First-principles data

With LDA, we obtain for LaCu2Sb2 in Cmme a density of states within about 0.4 eV of the Fermi energy of 0.293 states/eV per atom.
Calculations on a neutral calcium vacancy defect (v<sub>Ca</sub>) (site 2 of 2) in YCa<sub>2</sub>SrSe<sub>4</sub> in P2/m, monoclinic (simulation box of 32 atoms) with HSEsol yield a density of states within about 0.4 eV of the Fermi energy of 0.185 states/eV per atom.
Calculations on a substitutional sulfur impurity at the oxygen site (S<sub>O</sub>) in In<sub>2</sub>Y<sub>6</sub>CO in Fm-3m, cubic (1 of 4 replaced) with r2SCAN yield a density of states within about 0.4 eV of the Fermi energy of 0.407 states/eV per atom.
With r2SCAN+D3(BJ), we obtain for I substituting for Te (site 3 of 4) in Mo3VS4Te4 in Pm (1 in 8) a density of states within about 0.4 eV of the Fermi energy of 0.403 states/eV per atom.